W(110) (clean surface), reaction [C6H5N]H* + SiH(NMe2)3 → [C6H5N]SiH(NMe2)2* + HNMe2 (SiH(NMe2)3 = tris(dimethylamino)silane) at a full inhibitor layer of aniline (bound by aniline → C6H6N* + ½ H2; 2.7 per nm²), at a gas pressure of 10 Pa, in a 1.48 nm² simulation cell by transition-state theory on r²SCAN+rVV10 (remark: not checked against measurements; with estimated vibrations) -> log10 of the net rate per site in s⁻¹, ignoring competing reactions (150 °C) -18.9, log10 of the net rate per site in s⁻¹, ignoring competing reactions (250 °C) -16.0, log10 of the net rate per site in s⁻¹, ignoring competing reactions (350 °C) -14.1
amorphous Al2O3 with 7.2 OH per nm², reaction [C6H5O3P]H* + MoCl5 → [C6H5O3P]MoCl4* + HCl at a full inhibitor layer of phenylphosphonic acid (bound by PhPO3H2 + OH* → PC6H6O3* + H2O; 3.6 per nm²), 1.11 nm² cell by HSE06-D3(BJ)//r²SCAN+rVV10 (remark: not checked against measurements; one patch of a glass that a learned potential made; the slab has a lower form) -> transition-state energy (relative to the separated reactants) 1.08 eV, activation barrier (from the adsorbed state) 2.19 eV
bare Cu(111), reaction CoCp(CO)2 → C7H4CoO2* + H* (by C-H scission; CoCp(CO)2 = dicarbonyl(cyclopentadienyl)cobalt), 0.88 nm² cell by r²SCAN+rVV10 (remark: not checked against measurements) -> reaction energy (from the separated reactants to the adsorbed products) -1.15 eV
TiN (100), bare, reaction MoCl5 → MoCl4* + Cl* at a full inhibitor layer of p-toluidine (bound by toluidine → C7H8N* + ½ H2; 5.6 per nm²), at a gas pressure of 10 Pa, in a 1.78 nm² simulation cell by transition-state theory on optB88-vdW//r²SCAN+rVV10 (remark: not checked against measurements; from a constrained structure, not a true saddle; the adsorbed precursor is ionized, so this holds only at about one per cell; the final products' energy is unknown; the top may be a constrained point on the way into the layer; with estimated vibrations) -> log10 of the net rate per site in s⁻¹, ignoring competing reactions (250 °C) -61.7, log10 of the net rate per site in s⁻¹, ignoring competing reactions (400 °C) -48.4, log10 of the net rate per site in s⁻¹, ignoring competing reactions (550 °C) -40.0
Mo(110) (clean surface), reaction C3H9Si* + H2 → C3H10Si + H* at a full inhibitor layer of (diethylamino)trimethylsilane (bound by SiMe3(NEt2) → C4H10N* + SiC3H9*; 1.3 per nm²), in-plane cell area 1.54 nm² by optB88-vdW//r²SCAN+rVV10 (remark: r2SCAN+rVV10 missed its lab check on layers' densities and losses) -> reaction energy (from the separated reactants to the separated products) 0.57 eV
Ru(0001) surface covered by disordered RuO$_2$ with 3.8 OH/nm² (Ru native-oxide model), reaction O-H* + Ru(EtCp)2 → O-Ru(EtCp)* + EtCpH (Ru(EtCp)2 = bis(ethylcyclopentadienyl)ruthenium), in-plane cell area 1.57 nm² by r²SCAN+rVV10 (remark: not checked against measurements; one patch of a glass that a learned potential made) -> reaction energy (from the separated reactants to the adsorbed products) -0.55 eV, reaction energy (from the separated reactants to the separated products) 1.35 eV, reaction energy (from the separated reactants to the separated products, with the surface annealed) 0.84 eV, desorption energy of the gaseous product 1.90 eV
hydroxylated wz-ZnO(0001) slab with a bridging OH surface density of 5.6 nm⁻², bis(ethylcyclopentadienyl)ruthenium adsorbed on a full inhibitor layer of butanethiol (bound by BuSH + OH* → C4H9S* + H2O; 5.5 per nm²), less one molecule per cell,, in-plane cell area 1.44 nm² by r²SCAN+rVV10 (remark: not checked against measurements; the polar slab has an unscreened field) -> molecular adsorption energy (negative if bound) -0.59 eV
amorphous SiO$_2$ with 4.1 OH/nm², reaction C6H6O3P* + H* → PhPO3H2 at a full inhibitor layer of phenylphosphonic acid (bound by PhPO3H2 + OH* → PC6H6O3* + H2O; 3.4 per nm²), in-plane cell area 1.45 nm² by transition-state theory on optB88-vdW//r²SCAN+rVV10 (remark: r2SCAN+rVV10 missed its lab check on layers' densities and losses; one patch of a glass that a learned potential made; the slab has a lower form) -> Arrhenius activation energy of desorption of the gaseous product (250 °C) 1.55 eV, log10 of the rate constant of desorption of the gaseous product in s⁻¹ (250 °C) 4.3
silicon (100)-(2×1) surface in which every dimer carries one NH$_2$ group and one hydrogen atom (NH$_2$ always on the same side of the row), reaction [C4H9S]* + HfCl4 → Cl* + [C4H9S]HfCl3 at a full inhibitor layer of butanethiol (bound by BuSH + NH2* → C4H9S* + NH3; 3.4 per nm²), less one molecule per cell,, in-plane cell area 1.18 nm² by ωB97M-V//r²SCAN+rVV10 (remark: not checked against measurements) -> reaction energy (from the separated reactants to the adsorbed products) -0.86 eV
amorphous HfO$_2$ with 6.7 OH/nm², reaction O-H* + Hf(NMe2)4 → O-Hf(NMe2)3* + HNMe2 (Hf(NMe2)4 = tetrakis(dimethylamido)hafnium) at a full inhibitor layer of CF3C2H4SH (bound by CF3C2H4SH + OH* → C3H4SF3* + H2O; 3.3 per nm²), in-plane cell area 1.19 nm² by r²SCAN+rVV10 (remark: an unconfirmed saddle; one patch of a glass that a learned potential made) -> Bader charge of the reacting Hf atom at the transition state 2.43 e, Bader charge of the reacting N atom at the transition state -1.15 e
Ru(0001) (clean surface), tricarbonyl(trimethylenemethane)ruthenium adsorbed on a full inhibitor layer of benzoic acid (bound by PhCOOH → C7H5O2* + ½ H2; 1.9 per nm²), less one molecule per cell,, in-plane cell area 1.57 nm² by optB88-vdW//r²SCAN+rVV10 (remark: not checked against measurements) -> molecular adsorption energy (negative if bound) -3.20 eV
hydroxylated hexagonal La2O3(0001), with 10.0 OH per nm², reaction C6H6N* + H* → aniline at a full inhibitor layer of aniline (bound by aniline + OH* → C6H6N* + H2O; 3.3 per nm²), 1.20 nm² cell by transition-state theory on HSE06-D3(BJ)//r²SCAN+rVV10 (remark: r2SCAN+rVV10 missed its lab check on layers' densities and losses; other bonds change too; the loss may only thin the layer; the slab has a lower form; the surface has many forms, and lower ones may exist) -> log10 of the net rate per site in s⁻¹, ignoring competing reactions (150 °C) 0.0, log10 of the net rate per site in s⁻¹, ignoring competing reactions (250 °C) 3.5, log10 of the net rate per site in s⁻¹, ignoring competing reactions (350 °C) 5.8, log10 of the net rate per site in s⁻¹, ignoring competing reactions (450 °C) 7.3